## monoclinic HfO2 [P21/c], In on Hf's site next to interstitial Li, charge 0
DFT-r2SCAN results
remark: such values missed their lab check
initial-state O 1s core-level binding energy shift relative to the pristine crystal, averaged over 2 atoms at 1.8 Å from the defect center (lower value of 2 inequivalent site types at that distance): -0.11 eV
O 1s BE(defective) − BE(pristine), initial state only, single atom, higher-valued of 2 kinds of site at 1.8 Å from the defect centre: 0.01 eV
ΔEB(O 1s) w.r.t. perfect bulk (initial-state approx., 1 atom, 2.4 Å from defect center): -0.33 eV
ΔEB(O 1s) w.r.t. perfect bulk (initial-state approx., 1 atom, 2.8 Å from defect center): 0.17 eV
initial-state O 1s core-level binding-energy shift relative to the perfect crystal (single atom 2.9 Å from the defect center, lower value of the 2 inequivalent sites at that distance): -0.13 eV
O 1s BE(defective) − BE(pristine), initial state only, single atom, higher-valued of 2 kinds of site at 2.9 Å from the defect centre: 0.11 eV